DFT results

| crystal | space group | method | result |
|---|---|---|---|
| Nb3 Si2 | No. 127 | r2SCAN | percent expansion of the a axis for 1% volume expansion 0.30; Δc/c (%) per 1% ΔV/V 0.41 |
| Ba1 O6 Sr1 Ti2 | No. 107 | r2SCAN | percent expansion of the a axis for 1% volume expansion 0.17; Δc/c (%) per 1% ΔV/V 0.66 |
| Cs1 Mn1 O4 | No. 62 | r2SCAN | percent expansion of the a axis for 1% volume expansion 0.20; relative change in lattice constant b (%) for a volume expansion of 1% 0.46; Δc/c (%) per 1% ΔV/V 0.34 |
| Ba1 Ga1 Ge1 | No. 194 | r2SCAN | percent expansion of the a axis for 1% volume expansion 0.30; Δc/c (%) per 1% ΔV/V 0.40 |
| tetradymite-type Sb2Te2Se | - | r2SCAN+rVV10 | percent expansion of the a axis for 1% volume expansion 0.16; Δc/c (%) per 1% ΔV/V 0.69 |
| AuSn | P21/m | r2SCAN | percent expansion of the a axis for 1% volume expansion 0.08; relative change in lattice constant b (%) for a volume expansion of 1% 0.64; Δc/c (%) per 1% ΔV/V 0.19 |
| Cs1 N1 O2 | No. 152 | r2SCAN | percent expansion of the a axis for 1% volume expansion 0.34; Δc/c (%) per 1% ΔV/V 0.31 |
| Ba1 F22 Sb2 Xe5 | No. 69 | r2SCAN | percent expansion of the a axis for 1% volume expansion 0.46; relative change in lattice constant b (%) for a volume expansion of 1% 0.34; Δc/c (%) per 1% ΔV/V 0.20 |
| YMoB4 | Pbam | r2SCAN | percent expansion of the a axis for 1% volume expansion 0.32; relative change in lattice constant b (%) for a volume expansion of 1% 0.32; Δc/c (%) per 1% ΔV/V 0.36 |
| NiNb2O6 | Pbcn | r2SCAN+U | percent expansion of the a axis for 1% volume expansion 0.32; relative change in lattice constant b (%) for a volume expansion of 1% 0.41; Δc/c (%) per 1% ΔV/V 0.28 |
| Au1 In1 Sr1 | No. 62 | r2SCAN | percent expansion of the a axis for 1% volume expansion 0.41; relative change in lattice constant b (%) for a volume expansion of 1% 0.31; Δc/c (%) per 1% ΔV/V 0.28 |
| MnP-type FeAs | - | r2SCAN | percent expansion of the a axis for 1% volume expansion 0.24; relative change in lattice constant b (%) for a volume expansion of 1% 0.44; Δc/c (%) per 1% ΔV/V 0.32 |
| BaCaGeS4 | P21/m | r2SCAN+rVV10 | percent expansion of the a axis for 1% volume expansion 0.36; relative change in lattice constant b (%) for a volume expansion of 1% 0.40; Δc/c (%) per 1% ΔV/V 0.22 |
| Ag2 Cr3 Ni1 Se8 | No. 166 | r2SCAN | percent expansion of the a axis for 1% volume expansion 0.35; Δc/c (%) per 1% ΔV/V 0.29 |
| Al7 Au3 Ca1 | No. 167 | r2SCAN | percent expansion of the a axis for 1% volume expansion 0.38; Δc/c (%) per 1% ΔV/V 0.24 |
| Al2 Hf3 | No. 136 | r2SCAN | percent expansion of the a axis for 1% volume expansion 0.32; Δc/c (%) per 1% ΔV/V 0.37 |